bare Si(001)-2×1, band of the Si-H stretch of SiH bonded to two Cl and Si (one mode per cell) at the reacting site after the step SiH2Cl2(g) → SiHCl2* + H* (at the two atoms of one dimer (bare Si and bare Si)), simulation cell of 2.4 nm²; DFT (PBEsol) (remark: not checked against measurements; the product may have lower forms; rough, from few k-points); integrated IR absorption intensity per cell, summed over both in-plane polarisations: 170 km/mol
(101) surface of α-cristobalite SiO$_2$ with 4.9 Q³ silanols/nm², band of the bend of OH bonded to Si (mixed with the Si-O stretch of OH bonded to Si; one mode per cell) at the reacting site before the step O-SiH3* + H2O → O-SiH2(OH)* + H2 (earlier: SiH3(NiPr2) binds at O-H and loses NiPr2 as HNiPr2), simulation cell of 1.6 nm²; rev-vdW-DF2 (remark: not checked against measurements); out-of-plane IR intensity per cell: 59 km/mol